Simulation summary

| Formula | Space group | System | Method | Remark | Result |
|---|---|---|---|---|---|
| amorphous In-Zn-O with In:Zn = 5:1 | - | In atom (bonded to 5 O; 2.00 Å from the defect) at an O vacancy (charge 0; the missing O was bonded to 3 In; nearest metals In at 1.6 Å, In at 1.7 Å, In at 2.0 Å and In at 3.8 Å) | r2SCAN meta-GGA | not checked against measurements; a learned potential made the glass; with the core hole its sign may differ | initial-state In 1s binding energy relative to the average for indium in the defect-free film 0.39 eV; initial-state In 1s core-level binding energy shift relative to the same atom in the defect-free structure 0.19 eV |
| HfAl3 | I4/mmm, #139 | free-standing 0.23 nm thick (112) film, D0₂₂ structure, 1 atomic layer, 300 K, current along [1-10] | r2SCAN meta-GGA | not checked against measurements; the relaxation wasn't fully converged; magnetic here, unlike the bulk, perhaps spuriously; functionals differ widely on its moments | G_ball/W 1.66 G₀/nm; ballistic conductance per unit area 0.546 ×10¹⁵ S/m²; ballistic conductance per area normalized to the bulk value 1.17; relative conductivity σ/σ_bulk (constant-τ approximation, same τ for both) 0.518; majority-spin fraction of the ballistic conductance 63 % |